GGA-PBEsol gives the Σ9 (111)/(-1-15) asymmetric tilt CSL boundary about the [1-10] axis in fcc Cu (remark: not checked against measurements; a lower structure may exist; may depend on the cell's size) an interfacial work of separation of 2.85 J/m².
GGA-PBEsol gives a Σ = 25 [001] symmetrical tilt boundary with a (710) boundary plane in b.c.c. tungsten (remark: not checked against measurements) an interfacial work of separation of 6.43 J/m².
r²SCAN predicts that the fcc iridium (001) junction containing 6.8 fluorine atoms per square nanometre at the interface (listed from the bottom up, close-packed rows parallel) (remark: this method missed its lab check; an idealized interface; the parted faces rebuild; a lower structure may exist) has a work of separation W_sep at the weakest plane of 3.40 J/m².
GGA-PBEsol gives the (31-42) TB in WC-type TaN (remark: not checked against measurements; a lower structure may exist; may not be converged; the cut leaves faces that lie above the crystal's plain ones) an interfacial work of separation of 4.06 J/m².
RPBE predicts that the Σ41 (910)[001] symmetric tilt grain boundary in bcc Ta (remark: not checked against measurements; a lower structure may exist) has an interfacial work of separation of 3.86 J/m².
RPBE predicts that [1-210](10-18) STGB of hcp Ru (remark: not checked against measurements; the cut leaves faces that lie above the crystal's plain ones) has an interfacial work of separation of 4.10 J/m².
RPBE predicts that the Σ75 (7-51)[11-2] symmetric tilt grain boundary in CsCl-type RhAl (remark: not checked against measurements) has an interfacial work of separation of 2.24 J/m².
GGA-PBEsol predicts that the Σ13 (510)[001] symmetric tilt grain boundary in CsCl-type IrAl (remark: not checked against measurements; the work of separation may be too high; may not be converged) has an interfacial work of separation of 4.16 J/m².
r²SCAN gives the Σ37 (610)[001] symmetric tilt grain boundary in bcc Mo (remark: not checked against measurements) an interfacial work of separation of 4.99 J/m².
r²SCAN gives the (120)-twin boundary in the C54 form of TiSi2 (with a the shortest axis and c the longest) (remark: not checked against measurements; a lower structure may exist) an interfacial work of separation of 2.85 J/m².
r²SCAN predicts that the Al-terminated θ-CuAl2(110) / 8.2 H atoms per nm² / Al2-terminated θ-CuAl2(110) junction (listed from the bottom up, close-packed rows parallel) (remark: this method missed its lab check; an idealized interface) has a work of separation W_sep at the weakest plane of 1.61 J/m².
GGA-PBEsol gives the Σ7 (321)[-111] symmetric tilt grain boundary in fluorite CoSi2 (remark: not checked against measurements; may include another fault beside the boundary; a lower structure may exist) an interfacial work of separation of 2.72 J/m².